SnSSe, sheet | revPBE (remark: doubtful) | ionization potential: 5.60 eV